We ran TM on the tetragonal Ru$_{3}$W(100) surface in I4/mmm (5.7 Å film) and found that its density of states within about 0.2 eV of the Fermi level is 1.196 states/eV per atom.

We ran HSE06 on the monoclinic In$_{2}$Ni$_{2}$Ca(001) surface in C2/m (9.7 Å film) (remark: doubtful) and found that its density of states within about 0.2 eV of the Fermi level is 0.473 states/eV per atom.

When a (1 1 0)-oriented surface of Ru2PtCuAl2 in P4/mmm (6.4 Å slab) is calculated with r2SCAN, the density of states within about 0.2 eV of the Fermi level is 1.024 states/eV per atom.

We ran r2SCAN on a (101) film of HfTiSi (about 10 Å thick (on the ordered crystal's own axes), with Zr for the outermost Ti) and found that its density of states within about 0.2 eV of the Fermi level is 0.967 states/eV per atom.

When the hexagonal ZnTi$_{3}$N(10$\bar{1}$0) surface in P6$_{3}$/mmc (14.7 Å film) is calculated with LDA, the density of states within about 0.2 eV of the Fermi level is 0.710 states/eV per atom.

When the (11-20) surface of FeCo6Pd in P3m1 (6.3 Å film) is calculated with HSE12 (remark: doubtful: the run may have ended in a false, metastable or unconverged electronic or spin state), the density of states within about 0.2 eV of the Fermi level is 0.120 states/eV per atom and the spin polarisation near the Fermi level is 65.49 %.

We ran HSE06 on the tetragonal Mo$_{2}$Nb(110) surface in I4/mmm (9.0 Å film) (remark: doubtful) and found that its density of states within about 0.2 eV of the Fermi level is 0.639 states/eV per atom.

When the (010) surface of TaMn2Co3 in Cmmm (12.3 Å film) is calculated with r2SCAN, the density of states within about 0.2 eV of the Fermi level is 0.529 states/eV per atom, the spin polarisation near the Fermi level is 20.03 % and the largest spin moment on one atom is 3.789 μB.

We ran HSE06 on Sc4PtCu2Ga in R-3m and found that its density of states within about 0.2 eV of the Fermi level is 0.531 states/eV per atom.

When the tetragonal AlAgAu$_{2}$(110) surface in P4/mmm (6.6 Å film) is calculated with AM05 (remark: doubtful), the density of states within about 0.2 eV of the Fermi level is 0.293 states/eV per atom.

When the (110) surface of Ti4CuGa5 in P4/m (17.5 Å film) is calculated with HSE06, the density of states within about 0.2 eV of the Fermi level is 0.426 states/eV per atom.

When the cubic BiNiIn(110) surface in F$\bar{4}$3m (6.7 Å film) is calculated with r2SCAN, the density of states within about 0.2 eV of the Fermi level is 0.620 states/eV per atom.

We ran PBEsol on orthorhombic iridium tetrafluoride in Fdd2 and found that its density of states within about 0.2 eV of the Fermi level is 0.685 states/eV per atom, its spin polarisation near the Fermi level is -89.80 % and its largest spin moment on one atom is 0.505 μB.

We ran LDA on the tetragonal Ni$_{4}$Ru(110) surface in I4/m (11.9 Å film) and found that its density of states within about 0.2 eV of the Fermi level is 1.707 states/eV per atom.

When the monoclinic Co$_{2}$La$_{3}$Ge$_{4}$(010) surface in C2/m (8.3 Å film) is calculated with r2SCAN, the density of states within about 0.2 eV of the Fermi level is 0.807 states/eV per atom.

We ran HSE12 on the orthorhombic CoTi(001) surface in Cmcm (6.0 Å film) and found that its density of states within about 0.2 eV of the Fermi level is 0.328 states/eV per atom.

When the monoclinic Sn$_{6}$AuNi(100) surface in C2/m (9.4 Å film) is calculated with optPBE-vdW, the density of states within about 0.2 eV of the Fermi level is 0.406 states/eV per atom.

We ran PBEsol on the tetragonal NiNb$_{4}$P(101) surface in P4/mcc (5.8 Å film) and found that its density of states within about 0.2 eV of the Fermi level is 1.191 states/eV per atom.

When the tetragonal AlRu$_{2}$Si(110) surface in P4/mmm (6.2 Å film) is calculated with HSE06 (remark: doubtful), the density of states within about 0.2 eV of the Fermi level is 0.273 states/eV per atom.

When Sc6As2S in C2/m is calculated with PBEsol, the density of states within about 0.2 eV of the Fermi level is 1.014 states/eV per atom.

When the monoclinic ZnIrCa$_{4}$(001) surface in C2/c (11.0 Å film) is calculated with GAM, the density of states within about 0.2 eV of the Fermi level is 0.771 states/eV per atom.

When a 2D form of monoclinic Cu$_{2}$Sb$_{2}$S$_{5}$ in C2/m (2 layers) is calculated with r²SCAN+D3(BJ)-ATM+SOC, the density of states within about 0.2 eV of the Fermi level is 0.545 states/eV per atom.

We ran r²SCAN+rVV10 on the tetragonal CoTiGe$_{2}$(100) surface in P4/nmm (7.4 Å film) and found that its density of states within about 0.2 eV of the Fermi level is 0.567 states/eV per atom.

When the rhombohedral CuPdBaSi(11$\bar{2}$0) surface in R3m (8.4 Å film) is calculated with PBEsol, the density of states within about 0.2 eV of the Fermi level is 0.640 states/eV per atom.